Calculated properties

* ZnNiAs in P4/nmm, (0 0 1) surface, 16.6 Å film: HSE06 (remark: doubtful: it includes the strain energy of another functional's geometry) surface energy 1.00 J/m2